First-principles data

At the r2SCAN level, the orthorhombic PbBaSi₂O₆ (110) surface [Cmcm, No. 63] (outermost layer Pb, subsurface 2 O) shows an E_surf of 0.88 J/m^2.
According to r2SCAN+rVV10, the monoclinic Mo₆AgTe₆ (001) surface [C2/m, No. 12] (outermost layer half a plane of Ag, subsurface Te) has an E_surf of 0.38 J/m^2.
According to r2SCAN, the (11-20) surface of LaAgZnAs2 [P3m1] (ending in LaAgZnAs2 over LaAgZnAs2) has an E_surf of 0.75 J/m^2.
According to r2SCAN, the orthorhombic GaCu₂F₆ (001) surface [Pnnm, No. 58] (outermost layer Cu, subsurface 2 F) has an E_surf of 0.52 J/m^2.
According to r2SCAN+rVV10, the monoclinic Sc₂Te₃ (131) surface [C2/m, No. 12] (outermost layer Sc₂Te₃, subsurface Sc₂Te₃) has an E_surf of 0.51 J/m^2.
According to r2SCAN, the orthorhombic Li₅NBr₂ (001) surface [Immm, No. 71] (outermost layer Br, subsurface 2 Li) has an E_surf of 0.21 J/m^2.
At the r2SCAN level, the (110) surface of YbVO4 [I41/amd] (ending in half a plane of O over half a plane of YbV, half a plane of O and 2 O) shows an E_surf of 0.92 J/m^2.
At the r2SCAN level, the orthorhombic YBa₄SbO₈ (010) surface [Cmmm, No. 65] (outermost layer O, subsurface Ba₂O) shows an E_surf of 0.62 J/m^2.
According to r2SCAN+U, the monoclinic Ca₂MnAl₂Si₃O₁₃H (100) surface [P2₁/m, No. 11] (outermost layer Ca, subsurface O, O and O) has an E_surf of 1.49 J/m^2.
At the r2SCAN+rVV10 level, the monoclinic C₂H₅AgN₂O₅ (100) surface [P2₁/c, No. 14] (outermost layer H (out of CH₂), subsurface H, H, C, N, O, CH (out of CH₂) and H) shows an E_surf of 0.50 J/m^2.
According to r2SCAN, the (010) surface of Ba2Ir2InSn3 [Cm] (ending in Ba2Ir2InSn3 over Ba2Ir2InSn3) has an E_surf of 0.96 J/m^2.
At the r2SCAN level, the (210) surface of CsLiCdP2O7 [Pmc21] (ending in half a plane of O over half a plane of Cs2Li4O4, half a plane of O and O) shows an E_surf of 0.66 J/m^2.
According to r2SCAN, the δ-WO₃ (100) surface (outermost layer half a plane of O, subsurface O and W) has an E_surf of 0.84 J/m^2.
At the r2SCAN+U level, the tetragonal CoRb₂F₄ (114) surface [I4/mmm, No. 139] (outermost layer RbF, subsurface half a plane of F and Co) shows an E_surf of 0.46 J/m^2.
At the r2SCAN+rVV10 level, the monoclinic GeTe₂ (110) surface [C2/c, No. 15] (outermost layer Te, subsurface Te and 2 Ge) shows an E_surf of 0.16 J/m^2.
At the r2SCAN level, the (103) surface of Sr3Cu2Sc2O5S2 [I4/mmm] (ending in half a plane of Sr over S) shows an E_surf of 0.86 J/m^2.